{"compound": "NiCuAs", "space_group": "P4/nmm", "method": "r²SCAN", "elastic constant (C11) [GPa]": 187, "elastic constant (C12) [GPa]": 89.9, "elastic constant (C13) [GPa]": 112, "elastic constant (C33) [GPa]": 251, "elastic constant (C44) [GPa]": 21.2, "elastic constant (C66) [GPa]": 29.2}
{"compound": "Ta3Zr", "space_group": "#65", "method": "r²SCAN", "elastic constant (C44) [GPa]": 37.2, "elastic constant (C55) [GPa]": 53.5, "elastic constant (C66) [GPa]": 57.3}
{"compound": "CaLiGe", "space_group": "#62", "method": "r²SCAN", "elastic constant (C11) [GPa]": 71.3, "elastic constant (C12) [GPa]": 23.7, "elastic constant (C13) [GPa]": 21.5, "elastic constant (C22) [GPa]": 81.8, "elastic constant (C23) [GPa]": 28.9, "elastic constant (C33) [GPa]": 63.1}
{"compound": "SrCuTe2O6", "space_group": "#15", "method": "r²SCAN", "elastic constant (C44) [GPa]": 41.6, "elastic constant (C55) [GPa]": 26.8, "elastic constant (C66) [GPa]": 14.6, "elastic constant (C15) [GPa]": 7.9, "elastic constant (C25) [GPa]": 4.8, "elastic constant (C35) [GPa]": 10.3}
{"compound": "BiTeSe", "space_group": "#12", "method": "r2SCAN+rVV10", "elastic constant (C44) [GPa]": 26.3, "elastic constant (C55) [GPa]": 7.9, "elastic constant (C66) [GPa]": 7.2, "elastic constant (C15) [GPa]": -7.2, "elastic constant (C25) [GPa]": 5.9, "elastic constant (C35) [GPa]": 3.7}
{"compound": "InMg2Ca3", "space_group": "#65", "method": "r²SCAN", "elastic constant (C44) [GPa]": 34.7, "elastic constant (C55) [GPa]": 34.0, "elastic constant (C66) [GPa]": 8.2}
{"compound": "PdAcRbO3", "space_group": "#12", "method": "r²SCAN", "elastic constant (C11) [GPa]": 168, "elastic constant (C12) [GPa]": 50.5, "elastic constant (C13) [GPa]": 38.2, "elastic constant (C22) [GPa]": 215, "elastic constant (C23) [GPa]": 36.7, "elastic constant (C33) [GPa]": 79.7}
{"compound": "GaZn2Rh3", "space_group": "#65", "method": "r²SCAN", "elastic constant (C11) [GPa]": 338, "elastic constant (C12) [GPa]": 116, "elastic constant (C13) [GPa]": 155, "elastic constant (C22) [GPa]": 337, "elastic constant (C23) [GPa]": 155, "elastic constant (C33) [GPa]": 296}
{"compound": "PtNi2Te6", "space_group": "#12", "method": "r2SCAN+rVV10", "elastic constant (C11) [GPa]": 76.7, "elastic constant (C12) [GPa]": 25.8, "elastic constant (C13) [GPa]": 47.4, "elastic constant (C22) [GPa]": 146, "elastic constant (C23) [GPa]": 54.1, "elastic constant (C33) [GPa]": 96.2}
{"compound": "CuIr2Ge", "space_group": "#225", "method": "r²SCAN", "elastic constant (C11) [GPa]": 358, "elastic constant (C12) [GPa]": 216, "elastic constant (C44) [GPa]": 91.7}
{"compound": "IrNi2Fe2", "space_group": "#12", "method": "r²SCAN", "elastic constant (C11) [GPa]": 353, "elastic constant (C12) [GPa]": 195, "elastic constant (C13) [GPa]": 130, "elastic constant (C22) [GPa]": 266, "elastic constant (C23) [GPa]": 195, "elastic constant (C33) [GPa]": 294}
{"compound": "GaAgLa3", "space_group": "#63", "method": "r²SCAN", "elastic constant (C44) [GPa]": 26.2, "elastic constant (C55) [GPa]": 17.7, "elastic constant (C66) [GPa]": 25.9}
{"compound": "Ta2Nb5Pd2", "space_group": "P-1", "method": "r²SCAN", "elastic constant (C45) [GPa]": 6.3, "elastic constant (C46) [GPa]": 10.2, "elastic constant (C56) [GPa]": -4.8}
{"compound": "BaH2", "space_group": "#62", "method": "r²SCAN", "elastic constant (C44) [GPa]": 18.2, "elastic constant (C55) [GPa]": 20.0, "elastic constant (C66) [GPa]": 17.6}
{"compound": "SrBaSb2As2", "space_group": "#6", "method": "r2SCAN+rVV10", "elastic constant (C46) [GPa]": 3.6}
{"compound": "C10H15N3O4", "space_group": "#7", "method": "r2SCAN+rVV10", "elastic constant (C46) [GPa]": -1.9}